{"formula": "isolated Mn adatom on Mo(211)", "xc": "r2SCAN+rVV10", "remark": "the slab's magnetism may be an artefact", "place-exchange energy with a surface atom [eV]": 0.605}
{"formula": "a single Ru adatom on Cu(111) with Ru in a quarter of its top layer", "xc": "PBEsol", "remark": "the adatom is metastable, as it's lower once it enters or rearranges the surface; functionals disagree on its spin; the added element's arrangement is assumed", "place-exchange energy with a surface atom [eV]": -1.530}
{"formula": "isolated Ta adatom on Al(111) under 3% biaxial tensile strain", "xc": "r2SCAN+rVV10", "place-exchange energy with a surface atom [eV]": -3.065}
{"formula": "isolated Pd adatom on Mg(0001)", "xc": "r2SCAN+rVV10", "place-exchange energy with a surface atom [eV]": -1.183}
{"formula": "a single W adatom on Au(111) under 3% of biaxial compression", "xc": "r2SCAN+rVV10", "remark": "a lower site may have been missed; the adatom is metastable, as it's lower once it enters or rearranges the surface", "place-exchange energy with a surface atom [eV]": -2.579}
{"formula": "isolated Ta adatom on Rh(110)", "xc": "PBEsol", "remark": "the adatom is metastable, as it's lower once it enters or rearranges the surface", "place-exchange energy with a surface atom [eV]": -0.731}